{"formula": "Si3Ge (P-4m2) with Sb on 2.08% of the Ge sites (2.5×10²⁰ cm⁻³)", "case": "ordered alloy, periodic array of neutral dopants, at the undoped r2SCAN lattice, no spin-orbit coupling", "xc": "r2SCAN", "remark": "the same calculation in HSE06 missed its lab check; the sampled k-points may miss some valleys", "E_F − E_V [eV]": 0.775, "electron optical effective mass [mₑ]": 0.433, "unscreened plasma energy ħω_p [eV]": 0.894}
{"formula": "InGaZnO4:Ti (R3m) at a doping concentration of 7.7×10²⁰ cm⁻³ (6.25% of Ga replaced)", "case": "periodically doped crystal, Ga and Zn segregated by layer, neutral dopants, cell held at the pristine r2SCAN size and shape, no spin-orbit interaction", "xc": "LAK on r²SCAN geometries", "remark": "the same calculation in HSE06 missed its lab check", "E_F − E_V [eV]": 2.993, "optical band gap widening [eV]": 1.023, "electron optical effective mass [mₑ]": 0.409, "unscreened plasma energy ħω_p [eV]": 1.61}
{"formula": "diamond-structure Si (Fd-3m) in which As replaces 0.781% of the atoms (N_As = 3.9×10²⁰ cm⁻³)", "case": "regularly spaced neutral dopants, constrained to the pristine r2SCAN cell, no SO coupling", "xc": "TASK on r²SCAN geometries", "remark": "the same calculation in HSE06 missed its lab check", "E_F − E_V [eV]": 1.164, "electron optical effective mass [mₑ]": 0.325, "unscreened plasma energy ħω_p [eV]": 1.28}
{"formula": "Si3Ge:P (host space group P-4m2, [P] = 2.5×10²⁰ cm⁻³, 2.08% of Ge sites)", "case": "ordered alloy phase, periodic dopants in the neutral charge state, undoped r2SCAN lattice vectors, spin-orbit effects omitted", "xc": "LAK on r²SCAN geometries", "remark": "the same calculation in HSE06 missed its lab check; the sampled k-points may miss some valleys", "E_F − E_V [eV]": 1.126, "electron optical effective mass [mₑ]": 0.458, "unscreened plasma energy ħω_p [eV]": 0.869}
{"formula": "ZnO (P63mc) with I on 6.25% of the O sites (2.6×10²¹ cm⁻³)", "case": "periodic array of neutral dopants, at the undoped r2SCAN lattice, no spin-orbit coupling", "xc": "LAK on r²SCAN geometries", "remark": "the same calculation in HSE06 missed its lab check; the Fermi level is uncertain", "E_F − E_V [eV]": 2.924, "optical band gap widening [eV]": 1.687}
{"formula": "SnO2 (P42/mnm) with F on 1.56% of the O sites (8.6×10²⁰ cm⁻³)", "case": "periodic array of neutral dopants, at the undoped r2SCAN lattice, no spin-orbit coupling", "xc": "TASK on r²SCAN geometries", "remark": "the same calculation in HSE06 missed its lab check", "E_F − E_V [eV]": 3.620, "optical band gap widening [eV]": 1.133, "electron optical effective mass [mₑ]": 0.389, "unscreened plasma energy ħω_p [eV]": 1.75}
{"formula": "In2O3 (Ia-3) with Zr on 6.25% of the In sites (1.9×10²¹ cm⁻³)", "case": "periodic array of neutral dopants, site beside 6 O, at the undoped r2SCAN lattice, site symmetry 2, no spin-orbit coupling", "xc": "TASK on r²SCAN geometries", "remark": "the same calculation in HSE06 missed its lab check; another form is close in energy, and other methods may prefer it", "E_F − E_V [eV]": 4.311, "optical band gap widening [eV]": 1.676, "electron optical effective mass [mₑ]": 0.486, "unscreened plasma energy ħω_p [eV]": 2.33}
{"formula": "Zr-doped ZnO (P63mc, 2.08% of Zn sites substituted, 8.8×10²⁰ cm⁻³)", "case": "regularly spaced neutral dopants, constrained to the pristine r2SCAN cell, no SO coupling", "xc": "LAK on r²SCAN geometries", "remark": "the same calculation in HSE06 missed its lab check", "E_F − E_V [eV]": 2.861, "optical band gap widening [eV]": 1.576, "electron optical effective mass [mₑ]": 0.529, "unscreened plasma energy ħω_p [eV]": 2.15}
{"formula": "Zr-doped β-Ga2O3 (C2/m, 8.33% of Ga sites substituted, 3.2×10²¹ cm⁻³)", "case": "ordered neutral dopants, site CN = 6 (O neighbors), undoped-host lattice (r2SCAN), w/o SOC", "xc": "r2SCAN", "remark": "the same calculation in HSE06 missed its lab check; the Fermi level is uncertain", "E_F − E_V [eV]": 4.914, "optical band gap widening [eV]": 1.964}
{"formula": "SnO2 (P42/mnm) with Sb on 6.25% of the Sn sites (1.7×10²¹ cm⁻³)", "case": "periodic array of neutral dopants, at the undoped r2SCAN lattice, no spin-orbit coupling", "xc": "TASK on r²SCAN geometries", "remark": "the same calculation in HSE06 missed its lab check", "E_F − E_V [eV]": 3.849, "optical band gap widening [eV]": 1.434, "electron optical effective mass [mₑ]": 0.454, "unscreened plasma energy ħω_p [eV]": 2.29}
{"formula": "GaAs:Te (F-43m, [Te] = 1.4×10²¹ cm⁻³, 6.25% of the As sublattice)", "case": "regularly spaced neutral dopants, constrained to the pristine r2SCAN cell, no SO coupling", "xc": "r2SCAN", "remark": "the same calculation in HSE06 missed its lab check; the sampled k-points may miss some valleys", "E_F − E_V [eV]": 1.810, "optical band gap widening [eV]": 0.968, "electron optical effective mass [mₑ]": 0.236, "unscreened plasma energy ħω_p [eV]": 2.83}
{"formula": "InGaZnO4:Zr (R3m, 25% substitution on the In site, [Zr] = 3.1×10²¹ cm⁻³)", "case": "periodically doped crystal, Ga and Zn segregated by layer, neutral dopants, cell held at the pristine r2SCAN size and shape, no spin-orbit interaction", "xc": "LAK on r²SCAN geometries", "remark": "the same calculation in HSE06 missed its lab check; the Fermi level is uncertain", "E_F − E_V [eV]": 3.920, "optical band gap widening [eV]": 1.947}
{"formula": "InGaZnO4:Nb (R3m, 11.1% substitution on the Ga site, [Nb] = 1.4×10²¹ cm⁻³)", "case": "Ga and Zn on separate crystal planes, periodically arranged neutral dopants, cell fixed to the undoped r2SCAN one, site point group m, spin-orbit interaction omitted", "xc": "HSE06 on r²SCAN geometries", "remark": "this method missed its lab check; another form is close in energy, and other methods may prefer it", "E_F − E_V [eV]": 4.274, "optical band gap widening [eV]": 1.285, "electron optical effective mass [mₑ]": 0.462, "unscreened plasma energy ħω_p [eV]": 2.02}
{"formula": "SnO2 (P42/mnm) with a substitutional arsenic concentration of 1.1×10²¹ cm⁻³ (4.17% of the tin positions)", "case": "regularly spaced neutral dopants, constrained to the pristine r2SCAN cell, no SO coupling", "xc": "HSE06 on r²SCAN geometries", "remark": "this method missed its lab check; the Fermi level is uncertain", "E_F − E_V [eV]": 3.657, "optical band gap widening [eV]": 1.022}
{"formula": "Sb-doped ZnO (P63mc, 2.08% of Zn sites substituted, 8.8×10²⁰ cm⁻³)", "case": "neutral impurities periodically arranged on sites of 3m symmetry, undoped crystal's r2SCAN cell dimensions, no spin-orbit interaction", "xc": "LAK on r²SCAN geometries", "remark": "the same calculation in HSE06 missed its lab check; another form is close in energy, and other methods may prefer it", "E_F − E_V [eV]": 2.525, "optical band gap widening [eV]": 1.178, "electron optical effective mass [mₑ]": 0.484, "unscreened plasma energy ħω_p [eV]": 1.59}
{"formula": "Se-doped InP (F-43m, 7.3×10²⁰ cm⁻³, 3.7% of P sites substituted)", "case": "without spin-orbit coupling, r2SCAN+rVV10 cell size and shape kept as before doping, periodically spaced neutral dopants", "xc": "TASK on r²SCAN geometries", "remark": "the same calculation in HSE06 missed its lab check; the Fermi level is uncertain; the sampled k-points may miss some valleys", "E_F − E_V [eV]": 2.554, "optical band gap widening [eV]": 0.821}